rev-vdW-DF2 predicts that the (11-20) TaMoN surface in R3m, No. 160 (7.4 Å thick) has a density of states within about 0.2 eV of the Fermi level of 0.629 states/eV per atom.

PBEsol predicts that a neutral missing Ag atom (v_Ag) in AgSn4 in C2/m, No. 12 (cell size N_atoms = 30) has a density of states within about 0.4 eV of the Fermi level of 0.460 states/eV per atom.

r²SCAN predicts that the (001) Pt2GaSi surface in P2_1/m, No. 11 (6.2 Å thick) has a mean distance to the nearest neighbour of 2.424 Å, a distance between the film's outermost nuclei of 5.064 Å and a shortest distance between two atoms of 2.381 Å.

r²SCAN predicts that the (11-20) CoCu2Al surface in R3m, No. 160 (6.5 Å thick) has a density of states within about 0.2 eV of the Fermi level of 0.406 states/eV per atom, a spin polarisation near the Fermi level of -29.23 % and a largest spin moment on one atom of 1.801 μB.

r²SCAN gives Au on the Co site (Au_Co) in hexagonal MnCoGe in P6_3/mmc, No. 194 (1 of 12 replaced) a density of states within about 0.4 eV of the Fermi level of 0.449 states/eV per atom, a spin polarisation near the Fermi level of -14.05 % and a largest spin moment on one atom of 3.731 μB.

PBEsol predicts that the (11-20) K6O2Se surface in P-31m, No. 162 (3.4 Å thick) has an ionization potential of 2.47 eV.

r²SCAN predicts that Ti2SiN in P6_3/mmc, No. 194 has a lattice constant a of 2.971 Å and a lattice constant c of 12.79 Å.

optPBE-vdW gives Ti2Ni2Sn in P42/mnm a density of states within about 0.4 eV of the Fermi level of 0.644 states/eV per atom.

r²SCAN predicts that manganese distannide in I4/mcm, No. 140 has a density of states within about 0.4 eV of the Fermi level of 0.506 states/eV per atom, a spin polarisation near the Fermi level of -18.77 % and a largest spin moment on one atom of 2.909 μB. In experiments on MnSn2 (I4/mcm), the ordered moment is 2.36 μB (CuAl2 (C16) type, for Mn, 77 K, neutron diffraction).

r²SCAN predicts that the (100) V5Al3 surface in I-4m2, No. 119 (7.4 Å thick) has a surface energy of 2.42 J/m².

PBEsol predicts that the (101) Ti2Co2In surface in P4/mbm, No. 127 (10.7 Å thick) has a density of states within about 0.2 eV of the Fermi level of 0.895 states/eV per atom.

HSE06 gives the (11-20) SrAg2SeTe surface in P3m1, No. 156 (6.8 Å thick) a calculated band gap of 1.86 eV.